* ScAu<sub>4</sub> in I4/m: HISS+SOC average DOS within approximately ±0.4 eV of the Fermi level 0.213 states/eV per atom
* YScPt<sub>4</sub>Al<sub>2</sub> in P-6m2, neutral Al vacancy (VAl), cell size N<sub>atoms</sub> = 32: r²SCAN+SOC average DOS within approximately ±0.4 eV of the Fermi level 0.464 states/eV per atom
* VMnNi14 in P4/mmm, neutral H interstitial, 32-atom cell: r2SCAN meta-GGA (remark: doubtful) average DOS within approximately ±0.4 eV of the Fermi level 0.998 states/eV per atom, spin polarization near the Fermi level -53.02 %, cell spin magnetic moment 19.2 μ_B, maximum spin magnetic moment on a single atom 3.509 μ_B
* Pd<sub>9</sub>In<sub>2</sub>Sb in P4/mmm, neutral Pd vacancy (VPd) (site 4 of 4), cell size N<sub>atoms</sub> = 24: r2SCAN meta-GGA average DOS within approximately ±0.4 eV of the Fermi level 0.517 states/eV per atom
* Au<sub>6</sub>Cu<sub>2</sub>Ga in C2/m, neutral Au on the Ga site (AuGa), cell size N<sub>atoms</sub> = 36: DFT (PBEsol) average DOS within approximately ±0.4 eV of the Fermi level 0.286 states/eV per atom
* CrPd6In in P4/mmm, neutral In-on-Cr antisite, 32-atom cell: DFT (PBEsol) average DOS within approximately ±0.4 eV of the Fermi level 0.890 states/eV per atom, spin polarization near the Fermi level 9.98 %, cell spin magnetic moment 2.857 μ_B, maximum spin magnetic moment on a single atom 2.794 μ_B
* Co<sub>3</sub>NiAs<sub>3</sub>S<sub>5</sub> in R3: WC average DOS within approximately ±0.4 eV of the Fermi level 0.541 states/eV per atom
* TaWMo<sub>3</sub>S<sub>10</sub> in Cm: DFT-LDA average DOS within approximately ±0.4 eV of the Fermi level 0.241 states/eV per atom